Simulation summary

crystal; symmetry; case; functional; remark; calculated energy gap [eV]
Au3Ag(0001) slab; P63/mmc; film thickness 4.8 Å; hybrid DFT (HSE06); -; 0.0
PtNi3(11-20) slab; R-3m; film thickness 5.2 Å; BEEF-vdW; -; 0.0
LaAu2GaSi(1 0 0) slab; P4/nmm; film thickness 4.3 Å; hybrid DFT (HSE06); -; 0.0
Ca2GeS4(0 0 1) slab; Fddd; film thickness 11.3 Å; DFT (r2SCAN); -; 2.6
ordered YAs0.5Sb0.5(11-20) slab; P63/mmc; film thickness 10.4 Å; DFT (r2SCAN); -; 0.0
Y3ScAg2(1 0 1) slab; P4/mmm; film thickness 13.6 Å; hybrid DFT (HSE06); -; 0.0
SnGe4Se4Te; R3m; (11-20) surface, 8.0 Å film; DFT (PBEsol); -; 0.6
Pd3CuAu4; Cmmm; -; hybrid DFT (HSE06); -; 0.0
Nb4Au(1 0 0) slab; C2/m; film thickness 13.4 Å; HSEsol; -; 0.0
ordered Sc0.2In0.8N(1 0 0) slab; I4/m; film thickness 3.6 Å; hybrid DFT (HSE06); doubtful; 0.2
CaNiAl; -; (010) film, about 8 Å thick (on the ordered crystal's own axes), with Co for the outermost Ni; hybrid DFT (HSE06); -; 0.0
VCrIrSi(1 1 0) slab; F-43m; film thickness 8.2 Å; PBEsol+DMFT; -; 0.0